{"compound": "RbHgFe2I8", "space_group": "No. 1", "method": "r²SCAN+U+rVV10", "formation energy from the elements [eV per atom]": -0.51}
{"compound": "NaTl2In3I6", "space_group": "No. 12", "method": "r²SCAN+rVV10", "formation energy from the elements [eV per atom]": -0.71}
{"compound": "Hf2MoB2", "space_group": "P4/mbm", "method": "DFT (r2SCAN)", "formation energy from the elements [eV per atom]": -0.67}
{"compound": "BaCa2F6", "space_group": "No. 12", "method": "DFT (r2SCAN)", "formation energy from the elements [eV per atom]": -4.13}
{"compound": "ScZrAu", "space_group": "No. 62", "method": "DFT (r2SCAN)", "formation energy from the elements [eV per atom]": -0.54}
{"compound": "Mg2Pd3Sn2", "space_group": "R3m", "method": "DFT (r2SCAN)", "formation energy from the elements [eV per atom]": -0.64}
{"compound": "KMnBr2Cl", "space_group": "P4/mmm", "method": "r²SCAN+U+rVV10", "formation energy from the elements [eV per atom]": -1.64}
{"compound": "La3Ru2Sn3", "space_group": "No. 12", "method": "DFT (r2SCAN)", "formation energy from the elements [eV per atom]": -0.68}
{"compound": "Ru2RhPt6", "space_group": "No. 12", "method": "DFT (r2SCAN)", "formation energy from the elements [eV per atom]": 0.01}
{"compound": "Pd3AuSb8", "space_group": "R-3", "method": "DFT (r2SCAN)", "formation energy from the elements [eV per atom]": -0.28}
{"compound": "ScAu2Zn", "space_group": "Fm-3m", "method": "DFT (r2SCAN)", "formation energy from the elements [eV per atom]": -0.64}
{"compound": "Pd3Sb2Se2", "space_group": "C2/m", "method": "DFT (r2SCAN)", "formation energy from the elements [eV per atom]": -0.36}